GGA-PBEsol run on NbPtSi (Pnma), (001) slab, 3.7-Å-thick slab finished: surface energy = 2.32 J/m2